{"compound": "bare NiSi(010), in the setting Pnma, whose b is the shortest axis", "system": "O atom (bonded to H and C, and to Si of the surface) of intact adsorbed iPrOH, coverage 0.89 per nm²", "method": "PBEsol ΔSCF on r2SCAN+rVV10 geometries", "remark": "not checked against measurements; the thin slab distorts; the surface is metastable, as it has a lower form", "core-level O 1s binding-energy shift (relative to O bonded to H and C in gaseous iPrOH, after adding the adsorbate-free surface's work function) [eV]": 0.00}
{"compound": "CaMgPd", "space_group": "Pnma, No. 62", "system": "r2SCAN cell and atomic positions, with c > a > b", "method": "PBEsol", "Sharvin conductance per unit area through the (001) plane [×10¹⁵ S/m²]": 0.410, "Sharvin conductance per unit area through the (100) plane [×10¹⁵ S/m²]": 0.433, "Sharvin conductance per unit area through the (010) plane [×10¹⁵ S/m²]": 0.456, "Sharvin conductance per unit area through the (110) plane [×10¹⁵ S/m²]": 0.487, "Sharvin conductance per unit area through the (101) plane [×10¹⁵ S/m²]": 0.422, "Sharvin conductance per unit area through the (011) plane [×10¹⁵ S/m²]": 0.466}